Simulation summary

According to DFT (r2SCAN), Ca4P6N12S [I-43m, no. 217] (calculated at 600 K) has a lattice heat conductivity of 2.6 W/(m·K), a lattice thermal conductivity without isotope scattering of 2.6 W/(m·K), a κ_lat (grain size 100 nm) of 2.4 W/(m·K), a lattice contribution to the thermal diffusivity of 1.0 mm²/s, a constant-volume volumetric heat capacity ρc_v of 2.48 MJ/(m³ K) and a specific-heat-weighted anharmonic phonon linewidth in percent of frequency of 3.7.

At the DFT (r2SCAN) level, Cr2PdAg2S6 [C2/m, no. 12] (calculated at 300 K) shows a lattice heat conductivity of 5.5 W/(m·K), a lattice thermal conductivity without isotope scattering of 5.6 W/(m·K), a κ_lat (grain size 100 nm) of 4.2 W/(m·K), a lattice contribution to the thermal diffusivity of 3.0 mm²/s, a constant-volume volumetric heat capacity ρc_v of 1.81 MJ/(m³ K) and a specific-heat-weighted anharmonic phonon linewidth in percent of frequency of 2.9.

At the DFT (r2SCAN) level, Lu2GeO5 [P21/c, no. 14] (calculated at 300 K) shows an a-axis phonon thermal conductivity κph of 2.9 W/(m·K), a κ_lat (b axis) of 3.7 W/(m·K) and a c-axis lattice thermal conductivity of 3.1 W/(m·K).

At the DFT (r2SCAN) level, Y2CuZnAs2O2 [P-4m2] (at 600 K) (remark: metallic, and in good metals electrons carry most of the heat; the lattice part leaves out scattering by electrons, so may be too high) shows an a-axis phonon thermal conductivity κph of 2.9 W/(m·K), a κ_lat (b axis) of 2.9 W/(m·K) and a c-axis lattice thermal conductivity of 0.70 W/(m·K).